Relaxed structures from a DFT study of W substituting for Ti at the coincidence interface of C54 TiSi2(001) with Ta-terminated WC-type TaN(0001)

They can include metastable forms and reference structures, such as a clean host or a free molecule. Learned potentials proposed many of the starting structures, and made any amorphous part.

A periodic cell (N57Si84Ta76Ti41W), relaxed in r2SCAN with the first 59 atoms held:
259
Lattice="11.873 4.1324 0 2.3153 12.3972 0 0.4343 0.3208 24.1686" pbc="T T T"
Si 9.677 5.184 0.043
Si 1.862 6.778 0.019
Si 11.534 9.243 0.044
Si 6.886 9.517 0.03
Si 9.254 13.651 0
Si 4.654 2.365 0.056
Si 4.646 5.151 0.074
Si 6.914 6.719 0.055
Si 11.966 6.687 0.053
Ti 7.105 4.066 0.214
Ti 4.449 7.797 0.209
Si 2.211 9.549 0.192
Ti 6.93 12.13 0.25
Si 11.642 14.684 0.176
Ti 2.358 3.856 0.275
Ti 9.185 8.05 0.252
Ti 11.47 12.011 0.262
Ti 2.332 12.211 0.251
Si 2.337 1.17 0.476
Si 9.191 10.695 0.472
N 4.454 2.196 20.539
N 1.575 2.393 20.547
N 8.96 4.377 20.502
N 6.085 4.59 20.497
N 3.201 4.788 20.518
N 10.556 6.762 20.51
N 7.686 6.989 20.485
N 4.837 7.207 20.481
N 1.982 7.398 20.511
N 12.201 9.172 20.499
N 9.325 9.377 20.541
N 6.466 9.595 20.469
N 3.54 9.807 20.475
N 8.063 11.978 20.526
N 5.159 12.203 20.525
N 12.563 14.166 20.527
N 9.671 14.342 20.477
N 14.159 16.542 20.509
N 10.945 11.767 20.552
Ta 7.452 3.585 21.884
Ta 4.952 8.907 21.865
Ta 6.556 11.261 21.943
Ta 8.157 13.649 21.947
Ta 4.6 3.892 22.011
Ta 1.677 4.059 21.974
Ta 11.893 5.793 21.985
Ta 8.993 6.063 21.969
Ta 6.201 6.26 21.992
Ta 3.402 6.442 21.974
Ta 10.73 8.451 21.969
Ta 7.803 8.623 21.984
Ta 2.095 9.028 22.011
Ta 12.369 10.837 21.98
Ta 3.634 11.432 21.972
Ta 11.091 13.462 21.982
Ta 12.641 15.888 22.016
Ta 2.965 1.464 22.104
Ta 9.436 11.041 22.095
Si 5.025 10.939 24.163
Ti 3.36 5.926 2.221
Ti 8.184 5.931 2.209
Si 8.25 3.19 2.306
Si 5.749 4.528 2.294
Si 10.54 4.51 2.312
Si 0.974 4.557 2.295
Si 5.796 7.327 2.287
Si 10.565 7.306 2.267
Si 3.291 8.666 2.299
Ti 5.723 10.056 2.288
Si 12.857 11.48 2.323
Ti 8.131 14.205 2.313
Ti 1.027 1.827 2.398
Si 3.487 3.162 2.387
Si 8.053 8.706 2.36
Ti 10.511 10.036 2.393
Si 3.421 11.458 2.385
Si 8.101 11.48 2.422
Si 5.761 12.794 2.428
Si 10.433 12.805 2.406
Ti 12.865 14.197 2.372
Si 8.119 4.556 4.435
Ti 10.541 5.928 4.438
Si 3.419 7.301 4.431
Si 8.194 7.303 4.421
Si 5.702 8.643 4.429
Si 1.013 0.404 4.487
Ti 3.418 1.808 4.525
Si 1.069 3.223 4.506
Si 5.834 3.213 4.481
Si 3.356 4.553 4.462
Ti 5.772 5.929 4.454
Si 10.478 8.632 4.485
Ti 3.362 10.033 4.469
Ti 8.117 10.054 4.492
Ti 12.879 10.059 4.463
Si 5.767 11.423 4.481
Si 10.514 11.451 4.496
Si 8.077 12.839 4.509
Si 12.835 12.804 4.479
Ti 10.484 14.227 4.489
Si 12.886 15.59 4.482
Ti 6.939 7.981 6.55
Si 6.931 2.496 6.644
Ti 4.583 3.868 6.631
Ti 9.352 3.868 6.613
Si 2.239 5.243 6.63
Si 6.997 5.245 6.614
Si 11.76 5.288 6.585
Si 4.498 6.556 6.608
Si 9.289 6.568 6.565
Ti 2.195 7.966 6.588
Ti 11.698 8.001 6.636
Si 4.618 9.373 6.571
Si 9.354 9.385 6.584
Si 2.161 10.729 6.584
Si 11.663 10.735 6.594
Si 6.904 10.755 6.589
Ti 4.561 12.125 6.585
Ti 9.306 12.152 6.61
Si 6.969 13.538 6.645
Si 11.709 13.513 6.588
Si 2.173 2.498 6.652
Si 2.309 1.099 8.709
Si 6.883 6.638 8.697
Ti 9.338 7.963 8.673
Si 2.249 9.375 8.691
Si 6.927 9.388 8.65
Si 4.582 10.717 8.658
Si 9.27 10.737 8.68
Ti 11.702 12.131 8.705
Ti 14.045 16.282 8.678
Si 4.569 2.461 8.799
Si 9.398 5.232 8.795
Si 4.626 5.263 8.775
Si 2.13 6.611 8.765
Si 11.678 6.615 8.798
W 4.55 7.979 8.752
Si 11.676 9.415 8.765
Ti 6.949 12.127 8.786
Si 9.387 13.523 8.777
Si 11.676 14.851 8.751
Ti 2.184 3.876 8.871
Ti 7.002 3.873 8.854
Si 8.033 8.615 10.602
Si 3.463 11.472 10.608
Ti 1.181 1.766 10.816
Ti 8.01 5.977 10.805
Ti 10.29 9.946 10.822
Ti 5.771 10.07 10.817
Ti 13.021 14.271 10.81
Ti 3.302 5.747 10.85
Si 12.93 11.615 10.899
Si 10.47 12.622 10.892
Ti 8.251 14.406 10.862
Si 3.45 3.095 11.008
Si 8.501 3.113 11.026
Si 10.776 4.619 11.017
Si 5.74 4.651 11.012
Si 10.358 7.173 11.028
Si 5.761 7.477 10.998
Si 3.426 8.59 11.027
Si 5.775 12.683 11.04
Si 12.565 8.843 11.064
Si 8.078 11.607 11.096
Ta 7.824 8.652 13.145
Ta 3.671 11.473 13.143
Ta 2.983 1.506 13.241
Ta 4.585 3.868 13.249
Ta 6.177 6.231 13.235
Ta 12.346 10.767 13.238
Ta 11.026 13.497 13.223
Ta 7.377 3.672 13.264
Ta 1.78 4.045 13.277
Ta 11.934 5.799 13.275
Ta 9.113 6.062 13.264
Ta 10.754 8.444 13.264
Ta 4.937 8.859 13.271
Ta 2.022 9.037 13.254
Ta 9.477 11.072 13.267
Ta 6.542 11.256 13.303
Ta 12.596 15.797 13.252
Ta 3.321 6.505 13.373
Ta 8.148 13.591 13.359
N 1.584 2.396 14.735
N 8.941 4.37 14.722
N 6.066 4.597 14.745
N 10.584 6.779 14.743
N 7.708 6.986 14.687
N 12.237 9.135 14.739
N 9.329 9.377 14.691
N 6.444 9.586 14.707
N 3.546 9.812 14.704
N 10.948 11.773 14.718
N 5.155 12.205 14.708
N 12.548 14.148 14.723
N 9.66 14.38 14.734
N 14.149 16.531 14.695
N 4.468 2.197 14.751
N 3.216 4.811 14.764
N 4.845 7.2 14.755
N 1.92 7.415 14.762
N 8.057 11.952 14.768
Ta 7.827 8.648 16.139
Ta 3.665 11.474 16.142
Ta 2.966 1.464 16.175
Ta 7.466 3.645 16.165
Ta 4.583 3.859 16.183
Ta 1.709 4.071 16.182
Ta 11.959 5.815 16.168
Ta 9.082 6.04 16.159
Ta 6.208 6.262 16.163
Ta 3.325 6.473 16.189
Ta 10.704 8.429 16.168
Ta 4.941 8.869 16.157
Ta 2.055 9.085 16.166
Ta 12.316 10.821 16.174
Ta 9.439 11.033 16.174
Ta 6.552 11.253 16.17
Ta 11.048 13.428 16.165
Ta 8.166 13.644 16.188
Ta 12.657 15.823 16.159
N 4.463 2.189 17.635
N 1.587 2.404 17.633
N 8.966 4.369 17.611
N 6.085 4.586 17.618
N 3.205 4.799 17.633
N 10.581 6.762 17.619
N 7.705 6.985 17.608
N 4.827 7.199 17.614
N 1.942 7.415 17.627
N 12.201 9.153 17.626
N 9.321 9.374 17.617
N 6.444 9.59 17.605
N 3.554 9.813 17.604
N 10.936 11.762 17.625
N 8.057 11.975 17.628
N 5.164 12.201 17.619
N 12.549 14.156 17.618
N 9.669 14.368 17.621
N 14.159 16.546 17.613
Ta 4.942 8.868 19.044
Ta 2.963 1.466 19.098
Ta 7.467 3.64 19.056
Ta 4.583 3.855 19.082
Ta 1.703 4.074 19.084
Ta 11.955 5.818 19.077
Ta 9.081 6.038 19.064
Ta 6.202 6.254 19.059
Ta 3.327 6.466 19.074
Ta 10.698 8.432 19.075
Ta 7.825 8.654 19.058
Ta 2.059 9.083 19.071
Ta 12.321 10.821 19.079
Ta 9.443 11.038 19.095
Ta 6.555 11.259 19.066
Ta 3.668 11.477 19.062
Ta 11.054 13.424 19.074
Ta 8.167 13.642 19.076
Ta 12.662 15.821 19.071

A periodic cell (N57Si84Ta76Ti41W), relaxed in r2SCAN with the first 59 atoms held:
259
Lattice="11.873 4.1324 0 2.3153 12.3972 0 0.4343 0.3208 24.1686" pbc="T T T"
Si 9.677 5.184 0.043
Si 1.862 6.778 0.019
Si 11.534 9.243 0.044
Si 6.886 9.517 0.03
Si 9.254 13.651 0
Si 4.654 2.365 0.056
Si 4.646 5.151 0.074
Si 6.914 6.719 0.055
Si 11.966 6.687 0.053
Ti 7.105 4.066 0.214
Ti 4.449 7.797 0.209
Si 2.211 9.549 0.192
Ti 6.93 12.13 0.25
Si 11.642 14.684 0.176
Ti 2.358 3.856 0.275
Ti 9.185 8.05 0.252
Ti 11.47 12.011 0.262
Ti 2.332 12.211 0.251
Si 2.337 1.17 0.476
Si 9.191 10.695 0.472
N 4.454 2.196 20.539
N 1.575 2.393 20.547
N 8.96 4.377 20.502
N 6.085 4.59 20.497
N 3.201 4.788 20.518
N 10.556 6.762 20.51
N 7.686 6.989 20.485
N 4.837 7.207 20.481
N 1.982 7.398 20.511
N 12.201 9.172 20.499
N 9.325 9.377 20.541
N 6.466 9.595 20.469
N 3.54 9.807 20.475
N 8.063 11.978 20.526
N 5.159 12.203 20.525
N 12.563 14.166 20.527
N 9.671 14.342 20.477
N 14.159 16.542 20.509
N 10.945 11.767 20.552
Ta 7.452 3.585 21.884
Ta 4.952 8.907 21.865
Ta 6.556 11.261 21.943
Ta 8.157 13.649 21.947
Ta 4.6 3.892 22.011
Ta 1.677 4.059 21.974
Ta 11.893 5.793 21.985
Ta 8.993 6.063 21.969
Ta 6.201 6.26 21.992
Ta 3.402 6.442 21.974
Ta 10.73 8.451 21.969
Ta 7.803 8.623 21.984
Ta 2.095 9.028 22.011
Ta 12.369 10.837 21.98
Ta 3.634 11.432 21.972
Ta 11.091 13.462 21.982
Ta 12.641 15.888 22.016
Ta 2.965 1.464 22.104
Ta 9.436 11.041 22.095
Si 5.025 10.939 24.163
Ti 3.359 5.926 2.219
Ti 8.18 5.933 2.211
Si 8.248 3.191 2.305
Si 5.746 4.527 2.288
Si 10.538 4.514 2.311
Si 0.973 4.556 2.295
Si 5.793 7.331 2.287
Si 10.564 7.309 2.269
Si 3.291 8.664 2.298
Ti 5.721 10.057 2.288
Si 12.857 11.479 2.324
Ti 8.129 14.205 2.314
Ti 1.024 1.83 2.397
Si 3.483 3.161 2.392
Si 8.052 8.706 2.364
Ti 10.511 10.035 2.392
Si 3.42 11.459 2.382
Si 8.098 11.476 2.422
Si 5.76 12.797 2.428
Si 10.432 12.804 2.404
Ti 12.864 14.197 2.372
Si 8.115 4.558 4.435
Ti 5.764 5.925 4.446
Ti 10.534 5.932 4.438
Si 3.418 7.296 4.431
Si 8.183 7.303 4.426
Si 5.693 8.647 4.428
Si 1 0.405 4.481
Ti 3.41 1.804 4.531
Si 1.064 3.225 4.505
Si 5.832 3.215 4.479
Si 3.355 4.556 4.462
Si 10.471 8.635 4.487
Ti 3.356 10.038 4.461
Ti 8.111 10.06 4.5
Ti 12.877 10.059 4.468
Si 5.755 11.427 4.481
Si 10.514 11.452 4.493
Si 8.077 12.832 4.507
Si 12.834 12.805 4.481
Ti 10.482 14.227 4.484
Si 12.878 15.593 4.48
Si 6.927 2.489 6.637
Ti 4.58 3.858 6.63
Ti 9.34 3.865 6.611
Si 2.234 5.236 6.636
Si 6.989 5.242 6.614
Si 11.752 5.29 6.582
Si 4.519 6.58 6.598
Si 9.281 6.569 6.57
Ti 2.189 7.966 6.587
Ti 6.935 7.994 6.551
Ti 11.687 7.997 6.636
Si 4.592 9.359 6.564
Si 9.342 9.391 6.596
Si 2.148 10.736 6.573
Si 6.88 10.742 6.595
Si 11.657 10.736 6.593
Ti 4.556 12.137 6.582
Ti 9.301 12.152 6.61
Si 11.704 13.515 6.587
Si 6.992 13.565 6.647
Si 2.165 2.494 6.652
Si 2.292 1.086 8.721
Si 6.865 6.627 8.681
Ti 9.325 7.963 8.679
Si 2.218 9.38 8.67
Si 6.915 9.383 8.655
Si 4.575 10.715 8.653
Si 9.236 10.742 8.703
Ti 11.669 12.129 8.703
Ti 14.033 16.282 8.674
Si 4.567 2.479 8.8
Si 9.38 5.234 8.793
Si 4.625 5.276 8.771
Si 2.11 6.603 8.768
Si 11.66 6.616 8.799
Ti 4.54 7.989 8.772
Si 11.678 9.415 8.764
W 6.946 12.139 8.761
Si 9.367 13.514 8.774
Si 11.679 14.853 8.751
Ti 2.18 3.863 8.865
Ti 6.996 3.863 8.859
Si 8.031 8.653 10.605
Si 3.464 11.496 10.605
Ti 1.174 1.783 10.814
Ti 7.998 6.003 10.806
Ti 10.305 9.956 10.822
Ti 5.739 10.05 10.817
Ti 13.025 14.275 10.809
Ti 3.273 5.717 10.853
Si 12.885 11.611 10.883
Si 10.436 12.63 10.898
Ti 8.231 14.386 10.857
Si 3.458 3.076 11.003
Si 8.49 3.106 11.029
Si 5.747 4.641 11.017
Si 10.783 4.622 11.022
Si 10.354 7.182 11.025
Si 5.705 7.452 11.04
Si 8.059 11.539 11.05
Si 5.746 12.662 10.999
Si 3.407 8.541 11.075
Si 12.554 8.832 11.06
Ta 7.819 8.651 13.146
Ta 3.661 11.466 13.142
Ta 2.993 1.496 13.23
Ta 4.587 3.867 13.248
Ta 6.189 6.229 13.247
Ta 12.356 10.76 13.235
Ta 11.029 13.493 13.223
Ta 7.382 3.67 13.271
Ta 1.785 4.042 13.273
Ta 11.938 5.798 13.275
Ta 9.118 6.059 13.263
Ta 10.751 8.443 13.265
Ta 4.942 8.87 13.294
Ta 2.017 9.035 13.263
Ta 9.476 11.075 13.259
Ta 6.544 11.265 13.283
Ta 12.592 15.795 13.253
Ta 3.336 6.51 13.369
Ta 8.156 13.596 13.361
N 4.469 2.195 14.747
N 1.588 2.393 14.73
N 8.943 4.37 14.726
N 6.069 4.595 14.75
N 10.586 6.779 14.743
N 7.712 6.986 14.69
N 12.24 9.133 14.736
N 9.331 9.377 14.688
N 6.448 9.591 14.71
N 3.544 9.812 14.71
N 10.948 11.769 14.713
N 5.157 12.203 14.704
N 12.546 14.147 14.727
N 9.663 14.38 14.738
N 14.149 16.53 14.696
N 3.22 4.81 14.76
N 4.849 7.201 14.76
N 1.926 7.41 14.762
N 8.057 11.95 14.764
Ta 7.829 8.649 16.14
Ta 3.666 11.474 16.142
Ta 2.967 1.462 16.172
Ta 7.467 3.643 16.168
Ta 4.584 3.857 16.183
Ta 1.711 4.069 16.179
Ta 11.961 5.814 16.166
Ta 9.084 6.041 16.16
Ta 6.211 6.261 16.167
Ta 3.327 6.471 16.189
Ta 10.706 8.428 16.167
Ta 4.943 8.869 16.162
Ta 2.056 9.083 16.169
Ta 12.318 10.819 16.172
Ta 9.44 11.032 16.171
Ta 6.553 11.253 16.167
Ta 11.049 13.426 16.166
Ta 8.167 13.643 16.187
Ta 12.657 15.823 16.16
N 4.463 2.188 17.634
N 1.588 2.403 17.631
N 8.968 4.369 17.612
N 6.085 4.585 17.619
N 3.206 4.798 17.632
N 10.583 6.762 17.619
N 7.707 6.985 17.61
N 4.828 7.198 17.616
N 1.942 7.414 17.627
N 12.202 9.152 17.625
N 9.323 9.374 17.617
N 6.446 9.591 17.606
N 3.554 9.813 17.606
N 10.937 11.76 17.624
N 8.057 11.975 17.626
N 5.165 12.201 17.617
N 12.549 14.155 17.619
N 9.67 14.367 17.622
N 14.16 16.546 17.613
Ta 4.942 8.868 19.046
Ta 2.964 1.465 19.097
Ta 7.467 3.639 19.057
Ta 4.584 3.855 19.082
Ta 1.704 4.073 19.083
Ta 11.956 5.817 19.077
Ta 9.082 6.038 19.064
Ta 6.203 6.253 19.06
Ta 3.328 6.465 19.074
Ta 10.699 8.432 19.074
Ta 7.826 8.654 19.058
Ta 2.059 9.082 19.071
Ta 12.321 10.82 19.078
Ta 9.443 11.038 19.094
Ta 6.556 11.26 19.065
Ta 3.669 11.477 19.062
Ta 11.054 13.424 19.074
Ta 8.168 13.642 19.075
Ta 12.662 15.821 19.072

A slab (N57Si84Ta76Ti41W), relaxed in r2SCAN with the first 59 atoms held:
259
Lattice="11.873 4.1324 0 2.3153 12.3972 0 0 0 34.83" pbc="T T F"
N 11.844 4.145 13.745
N 8.96 4.377 13.738
N 6.085 4.59 13.733
N 10.556 6.762 13.746
N 7.686 6.989 13.722
N 4.837 7.207 13.717
N 1.982 7.398 13.747
N 12.201 9.172 13.735
N 6.466 9.595 13.705
N 3.54 9.807 13.711
N 9.671 14.342 13.713
N 4.454 2.196 13.775
N 1.575 2.393 13.783
N 3.201 4.788 13.755
N 9.325 9.377 13.777
N 10.945 11.767 13.788
N 8.063 11.978 13.762
N 5.159 12.203 13.761
N 12.563 14.166 13.763
Ta 7.452 3.585 15.12
Ta 4.952 8.907 15.101
Ta 4.6 3.892 15.247
Ta 1.677 4.059 15.21
Ta 11.893 5.793 15.221
Ta 8.993 6.063 15.205
Ta 6.201 6.26 15.228
Ta 3.402 6.442 15.21
Ta 10.73 8.451 15.205
Ta 7.803 8.623 15.22
Ta 2.095 9.028 15.248
Ta 12.369 10.837 15.216
Ta 6.556 11.261 15.179
Ta 3.634 11.432 15.209
Ta 11.091 13.462 15.218
Ta 8.157 13.649 15.183
Ta 2.965 1.464 15.34
Ta 9.436 11.041 15.331
Ta 12.641 15.888 15.252
Si 10.111 5.504 17.448
Si 2.297 7.098 17.423
Si 11.968 9.564 17.449
Si 7.32 9.838 17.435
Si 5.025 10.939 17.399
Si 9.688 13.972 17.405
Si 5.088 2.686 17.46
Si 5.08 5.472 17.479
Si 7.348 7.04 17.46
Si 12.4 7.008 17.458
Ti 7.539 4.386 17.619
Ti 4.884 8.118 17.614
Si 2.646 9.87 17.597
Si 12.076 15.005 17.581
Ti 2.792 4.176 17.679
Ti 9.619 8.371 17.657
Ti 11.904 12.332 17.666
Ti 2.766 12.532 17.655
Ti 7.364 12.45 17.655
Si 2.771 1.491 17.88
Si 9.625 11.016 17.877
Ta 2.973 1.469 6.51
Ta 7.47 3.642 6.503
Ta 4.588 3.86 6.507
Ta 1.707 4.078 6.51
Ta 11.966 5.819 6.509
Ta 9.086 6.036 6.504
Ta 6.204 6.253 6.501
Ta 3.323 6.47 6.504
Ta 10.701 8.429 6.508
Ta 7.821 8.647 6.503
Ta 4.939 8.864 6.5
Ta 2.058 9.081 6.504
Ta 12.316 10.82 6.508
Ta 9.436 11.039 6.509
Ta 6.555 11.258 6.506
Ta 3.674 11.475 6.506
Ta 11.05 13.43 6.507
Ta 8.169 13.648 6.508
Ta 12.666 15.823 6.506
N 4.471 2.192 7.983
N 1.591 2.411 7.985
N 11.849 4.152 7.981
N 8.969 4.368 7.977
N 6.086 4.585 7.977
N 3.206 4.802 7.981
N 10.585 6.762 7.981
N 7.704 6.979 7.975
N 4.822 7.195 7.974
N 1.941 7.413 7.979
N 12.2 9.153 7.983
N 9.32 9.373 7.981
N 6.439 9.59 7.975
N 3.556 9.807 7.976
N 10.934 11.763 7.983
N 8.055 11.981 7.982
N 5.172 12.2 7.981
N 12.549 14.155 7.98
N 9.668 14.371 7.98
Ta 2.971 1.469 9.411
Ta 7.468 3.642 9.397
Ta 4.586 3.859 9.404
Ta 1.706 4.077 9.408
Ta 11.964 5.819 9.407
Ta 9.084 6.036 9.399
Ta 6.204 6.253 9.395
Ta 3.322 6.469 9.399
Ta 10.7 8.429 9.405
Ta 7.821 8.647 9.398
Ta 4.939 8.864 9.392
Ta 2.058 9.08 9.4
Ta 12.316 10.82 9.406
Ta 9.436 11.039 9.409
Ta 6.554 11.258 9.401
Ta 3.672 11.475 9.402
Ta 11.05 13.429 9.404
Ta 8.168 13.647 9.405
Ta 12.665 15.823 9.402
N 4.823 7.195 10.845
N 6.442 9.592 10.847
N 3.555 9.808 10.849
N 4.466 2.191 10.867
N 1.59 2.409 10.869
N 11.846 4.152 10.86
N 8.968 4.368 10.852
N 6.084 4.584 10.852
N 3.205 4.799 10.859
N 10.582 6.762 10.859
N 7.703 6.98 10.851
N 1.944 7.412 10.858
N 12.2 9.154 10.862
N 9.322 9.376 10.861
N 10.935 11.761 10.865
N 8.057 11.98 10.861
N 5.171 12.204 10.863
N 12.551 14.155 10.86
N 9.668 14.368 10.855
Ta 2.965 1.468 12.334
Ta 7.467 3.639 12.291
Ta 4.583 3.855 12.313
Ta 1.704 4.075 12.317
Ta 11.957 5.819 12.316
Ta 9.082 6.037 12.303
Ta 6.2 6.252 12.294
Ta 3.327 6.464 12.304
Ta 10.699 8.433 12.312
Ta 7.825 8.654 12.299
Ta 4.942 8.866 12.281
Ta 2.059 9.081 12.308
Ta 12.321 10.821 12.314
Ta 9.443 11.039 12.332
Ta 6.557 11.261 12.303
Ta 3.67 11.477 12.304
Ta 11.054 13.424 12.311
Ta 8.168 13.643 12.307
Ta 12.662 15.821 12.311
Ti 3.791 6.25 19.619
Ti 8.615 6.256 19.614
Si 8.687 3.515 19.707
Si 6.184 4.85 19.688
Si 10.971 4.838 19.723
Si 1.403 4.874 19.694
Si 11 7.624 19.68
Si 6.23 7.653 19.688
Si 3.727 8.993 19.7
Ti 6.156 10.38 19.698
Si 13.291 11.802 19.722
Ti 8.565 14.524 19.713
Ti 1.462 2.145 19.807
Si 3.919 3.479 19.78
Si 8.488 9.03 19.767
Ti 10.943 10.356 19.799
Si 3.854 11.781 19.794
Si 8.533 11.797 19.827
Si 6.195 13.11 19.83
Si 10.865 13.127 19.804
Ti 13.299 14.521 19.776
Si 3.782 4.875 21.843
Si 8.549 4.88 21.831
Ti 6.205 6.25 21.838
Si 3.843 7.629 21.821
Si 8.616 7.629 21.833
Si 6.134 8.966 21.838
Si 1.453 0.721 21.906
Ti 3.848 2.13 21.916
Si 1.504 3.543 21.909
Si 6.268 3.535 21.866
Ti 10.972 6.249 21.866
Ti 1.432 6.25 21.86
Si 10.9 8.952 21.895
Ti 3.786 10.36 21.877
Ti 8.553 10.373 21.905
Si 6.198 11.75 21.896
Si 10.944 11.78 21.894
Si 13.264 13.122 21.874
Si 8.516 13.156 21.905
Ti 10.916 14.55 21.886
Si 13.324 15.912 21.889
Si 4.939 6.886 23.946
Si 0.317 1.435 24.017
Si 2.603 2.803 24.045
Si 7.37 2.821 24.027
Ti 5.013 4.198 23.993
Ti 9.774 4.193 23.994
Si 2.66 5.566 24.013
Si 7.421 5.578 24.001
Si 9.718 6.928 23.983
Ti 2.63 8.308 23.981
Ti 7.372 8.313 23.977
Ti 12.132 8.312 24.026
Si 5.053 9.733 23.964
Si 9.798 9.705 24.018
Si 2.586 11.068 24.024
Si 7.336 11.056 23.997
Si 12.089 11.056 23.98
Ti 4.996 12.453 24.023
Ti 9.732 12.456 24.018
Si 12.146 13.842 23.974
Si 7.389 13.855 24.005
Si 5.033 2.795 26.126
Si 4.974 5.6 26.111
Si 9.785 5.571 26.124
Si 2.555 6.954 26.132
Si 7.305 6.956 26.129
W 4.984 8.306 26.05
Si 2.684 9.682 26.137
Si 7.395 9.707 26.126
Si 12.074 9.732 26.13
Si 5.002 11.032 26.129
Ti 7.374 12.461 26.121
Ti 12.121 12.456 26.097
Si 12.145 15.179 26.114
Si 2.74 1.431 26.174
Ti 2.618 4.189 26.24
Ti 7.401 4.203 26.216
Si 12.126 6.917 26.152
Ti 9.737 8.299 26.17
Si 9.676 11.075 26.164
Ti 2.639 12.452 26.21
Si 9.806 13.836 26.161
Ti 1.498 2.083 28.245
Ti 8.471 6.199 28.208
Ti 3.703 6.259 28.232
Ti 13.406 14.5 28.249
Ti 6.332 2.224 28.252
Si 4.037 3.409 28.268
Si 8.82 3.353 28.262
Si 10.774 4.935 28.276
Si 1.205 5.014 28.275
Si 5.981 5.05 28.264
Si 11.071 7.542 28.294
Si 6.072 7.707 28.308
Si 8.395 8.887 28.252
Si 3.937 8.965 28.292
Ti 6.257 10.402 28.288
Ti 10.804 10.358 28.28
Si 3.988 11.665 28.257
Si 13.195 11.803 28.319
Si 8.525 11.962 28.337
Si 6.241 13.107 28.345
Si 10.996 13.062 28.328
